Simulation summary

crystal	space group	case	observed	method	remark	result
ordered Cd₀.₅Zn₀.₅S	P4̄m2	-	-	GW (G0W0 from HSE06)	-	theoretical lowest direct band-gap energy E_dir 2.969 eV
SrAg2P2	I4/mmm	-	-	SevenNet-0 (machine-learned potential)	without LO-TO splitting	highest-frequency Γ mode without LO–TO splitting 385 cm^-1
Bi1 Cu1 S2	Pnma	-	band gap = 1.65 eV (approximate value)	DFT-HSE06	-	theoretical E_g 1.33 eV
ordered CdS₀.₄Se₀.₆	Imm2	-	-	SOGGA	-	formation energy per atom -0.54 eV per atom
As5 Ga6 Sb1	P4̄m2	-	-	GFN1-xTB (tight binding)	-	V/N 24.9 Å³ per atom
Ge1 P3 Sb1 Si1 Zn2	P1	-	-	DFT-r2SCAN	-	wavenumber of the lowest-lying optical phonon at the Brillouin zone centre (negative if imaginary) 86.52 cm^-1
tetragonal YNbO₄	I4₁/a	-	-	r2SCAN+D3(BJ)-ATM	doubtful: it includes the strain energy of another functional's geometry	formation energy per atom -3.49 eV per atom
Lu1 O4 Sb1	C2/c	-	-	DFT-PBEsol	-	elastic Debye temperature θ_D 452.8 K
Ag1 Al2 Au1 Se4	I4̄	-	-	DFT-PBEsol	-	hole conductivity effective mass (directional harmonic mean) 0.220 m_e
SrRuTeO6	P312	-0.8% uniaxial strain along [0001]	-	PBEsol+DMFT	-	max. long-lived d moment (PM state) 1.725 μB; largest instantaneous d-shell moment m_inst 2.077 μB
O6 Ru1 Sc1 Sr2	Fm3̄m	-	-	DFT-PBEsol	not the ground state	incompressibility 163 GPa
Si3Ge2Sn	I-4m2	at 2 GPa	-	DFT-HSE06	-	theoretical E_g 0.71 eV